Computed values

compound; symmetry; case; functional; remark; result
SiO2(101) (α-cristobalite, 4.9 single silanols/nm²); -; band of the Si-O stretch of OH bonded to La and Si (one mode per cell) at the reacting site after the step La-O-H* + Hf(NMe2)4 → La-O-Hf(NMe2)3* + HNMe2 (earlier: LaCp3 binds at O-H and loses Cp as CpH, then H2O replaces the grafted group's Cp with OH, releasing CpH (twice)), computational cell 1.6 nm² in area; r2SCAN+rVV10; "such values missed their lab check in r2SCAN+rVV10; other bonds also changed, which the equation doesn't show; the product may have lower forms"; "ω_harm 869 cm-1; harmonic frequency with H replaced by D 867 cm-1"
c-In2O3; -; defect pair of a C-for-O substitution and a Ti-for-In substitution, charge +1, C1 symmetry, local vibrational mode: the highest of 2; PBEsol at r2SCAN's lattice; its lab check passed, but had no case like this; harmonic vibrational wavenumber 838 cm-1
β-Si3N4(0001) (NH2: 6.0 nm⁻², NH: 6.0 nm⁻²); -; "band of the scissor of NH2 bonded to Hf (mixed with the scissor of NH2 bonded to Hf and Si; 2 modes per cell) at the reacting site after the step N-HfCl2(NH2)* + NH3 → N-HfCl(NH2)2* + HCl (earlier: HfCl4 binds at N-H and loses Cl as HCl, then NH3 replaces the grafted group's Cl with NH2, releasing HCl), computational cell 1.5 nm² in area"; DFT-PBEsol; "such values missed their lab check in r2SCAN+rVV10; the product may have lower forms"; intensity-weighted harmonic frequency ΣI_iω_i/ΣI_i 1467 cm-1
Si(001)-2×1 surface without adsorbates; -; "band of the Ge-H stretch of GeH3 bonded to Si (the lower in wavenumber of 2 such; one mode per cell) at the reacting site after the step GeH4(g) → GeH3* + H* (at the two atoms of one dimer (bare Si and bare Sn)), computational cell 2.4 nm² in area"; DFT-PBEsol; the product may have lower forms; ω_harm 2005 cm-1
clean Ru(0001); -; band of the rock of CH2 bonded to C and three Ru (one mode per cell) at the reacting site before the step ZnEt* → Zn* + Et* (earlier: ZnEt2 dissociates at its bond to Et), computational cell 1.0 nm² in area; r2SCAN+rVV10; such values missed their lab check in r2SCAN+rVV10; "ω_harm 618 cm-1; harmonic frequency with H replaced by D 464 cm-1"
amorphous InGaZnO4 surface model (OH coverage = 6.9 nm⁻²); -; "band of the Si-H stretch of SiH2 bonded to two O (the lower in wavenumber of 2 such; one mode per cell) at the reacting site after the step O-H* + O-SiH2(NEt2)* → (O)2SiH2* + HNEt2 (earlier: SiH2(NEt2)2 binds at O-H and loses NEt2 as HNEt2), computational cell 1.2 nm² in area"; DFT-PBEsol; "such values missed their lab check in r2SCAN+rVV10; one small patch, and a learned potential made the glass; the product may have lower forms"; ω_harm 2037 cm-1
α-Al2O3; R-3c; defect pair of a Si-for-Al substitution and a Si-for-Al substitution, charge -2, C3 symmetry, local vibrational mode: the 2nd highest of 2; HSE06 at r2SCAN's lattice; "its lab check passed, but had no case like this; may lie within the host's longitudinal optical band"; harmonic vibrational wavenumber 931 cm-1
hydroxylated m-HfO2(-111) (2.3 terminal OH and 2.3 μ-OH per nm²); -; band of the Mo-O stretch of O bonded to Mo (one mode per cell) at the reacting site before the step O-MoF5* + H2O → O-MoF4(OH)* + HF (earlier: MoF6 binds at O-H and loses F as HF), computational cell 1.3 nm² in area; r2SCAN+rVV10; "such values missed their lab check in r2SCAN+rVV10; other bonds also changed, which the equation doesn't show"; "ω_harm 1031 cm-1; harmonic frequency with H replaced by D 1031 cm-1"